DFT results

r2SCAN-D4/SMD//B3LYP-D4 run on reaction of SiH₂F-SiH₃ with H₂O₂/HF in water (Si-Si bond oxidation, silicon cluster model), 1 mol dm⁻³ preassociated etchant, 3 further water molecules treated explicitly, oxidation in one elementary step (remark: this method missed its lab check) finished: reactant-complex free energy at 25 °C, referenced to the free reactants = 22.7 kJ/mol, GTS − G_reactants (separated reactants) for making 3 Si-O bonds, breaking Si-Si and O-O and transferring 4 H, at 25 °C = 39.4 kJ/mol, Gibbs energy ΔG of the post-reactive complex relative to the reactants at infinite separation (25 °C) = -515.7 kJ/mol
PBEsol on HSE06 geometries run on C [Fd-3m, no. 227], Os_C center, charge -1, spin 1/2, about C3v symmetry, nucleus: Os with 12 C at 1.82 to 2.59 Å, part of the defect and with the most spin finished: Voronoi spin population of the atom = 0.203 electrons
PBEsol ΔSCF on r2SCAN+rVV10 geometries run on amorphous HfO₂ with 6.7 OH groups/nm², C atom (in C4H10O3P; bonded to 3 H and C) of reacted BuPO3H2 (split into C4H10O3P (on Hf) and H (on O)), at a coverage of 0.42/nm² (remark: not checked against measurements; one small patch, and a learned potential made the glass; other products may be lower) finished: core-level C 1s binding-energy shift (relative to C bonded to 3 H and C in gaseous BuPO3H2) = -1.13 eV
DD-RSH-CAM run on ordered GeSe₀.₂₅S₀.₇₅ [P-1, no. 2], Zr_Ge center, ordered alloy, Wyckoff position 2i with 2 S and 1 Se neighbors at an average distance of 2.48 Å (remark: less sure for a partly filled d or f shell) finished: E(2+/+) - E_VBM = 0.63 eV, E_CBM - E(2+/+) = 0.94 eV, E(+/0) - E_VBM = 1.30 eV, E_CBM - E(+/0) = 0.27 eV